First-principles data

- SnSiC in P-3m1: HSE06 bulk modulus 108 GPa
- Sc2ZrTe4 in Cmmm: PBEsol bulk modulus 55 GPa